First-principles data

With DFT-PBEsol, we obtain for the Zn-Co-Al compound ZnCo<sub>3</sub>Al<sub>2</sub> in P4/mmm, No. 123 (lattice parameters set to MgCo<sub>3</sub>Al<sub>2</sub> values) a ρ × λ parallel to the c axis of 21.05 10⁻¹⁶ Ω m².